{"compound": "a-InZnO (In:Zn = 1:1)", "system": "In atom (bonded to 5 O; to 6 O without the defect; 2.61 Å from the defect) at an O vacancy (charge 0; the missing O was bonded to 2 In and 3 Zn; nearest metals Zn at 1.7 Å, In at 2.0 Å, Zn at 2.2 Å, Zn at 2.6 Å and In at 2.6 Å)", "method": "HSE06 on r2SCAN geometries", "remark": "such values missed their lab check, which had only other elements; a learned potential made the glass", "¹¹⁵In NQCC (C_Q) [MHz]": 154}
{"compound": "a-InGaZnO (In:Ga:Zn = 1:1:2)", "system": "In atom (bonded to 5 O; 2.65 Å from the defect) at interstitial H (charge +1; as a hydroxyl; nearest metals In at 2.5 Å, In at 2.6 Å, Zn at 2.7 Å, In at 2.8 Å and Zn at 2.8 Å)", "method": "r2SCAN", "remark": "such values missed their lab check, which had only other elements; a learned potential made the glass", "¹¹⁵In NQCC (C_Q) [MHz]": -334, "asymmetry parameter η of the electric field gradient tensor": 0.76}